We ran r2SCAN on monoclinic Hf₁₀La₆KSe₆S₂₀ (C2/m) and found that its bulk modulus is 35 GPa.
We ran r2SCAN on trigonal BiKO₃ (P-31c) and found that its bulk modulus is 60 GPa.
When triclinic VMn₆Si₁₁O₃₀ (P-1) is calculated with r2SCAN+U, the bulk modulus is 148 GPa.
We ran r2SCAN on Mn4Ni7Sn6 (Im-3m) and found that its bulk modulus is 116 GPa.
We ran r2SCAN+U+rVV10 on tetragonal MnGe₂O₆ (P4₂/mnm) and found that its bulk modulus is 258 GPa.
We ran PBEsol on triclinic Al₃Ga₅GeO₁₄ (P1) and found that its bulk modulus is 216 GPa.
When monoclinic Nb₅ZrC₆ (C2/m) is calculated with r2SCAN, the bulk modulus is 298 GPa.
When orthorhombic Sc₂Ba₂O₅ (Ima2) is calculated with r2SCAN, the bulk modulus is 108 GPa.
When TaVO5 (P4/n) is calculated with r2SCAN+U+rVV10, the bulk modulus is 61 GPa.
We ran PBEsol on trigonal PbAl₃Au₂ (P-3m1) and found that its bulk modulus is 74 GPa.
When rhombohedral VCaO₂ (R-3m) is calculated with r2SCAN+U, the bulk modulus is 148 GPa.
When cubic SrNa₆Br₈ (Fm-3m) is calculated with r2SCAN+rVV10, the bulk modulus is 20 GPa.